Simulation summary

DFT-PBEsol run on MoNiSi (space group F-43m), neutral Ni vacancy, 24-atom cell, from the pure elements finished: formation energy = -1.46 eV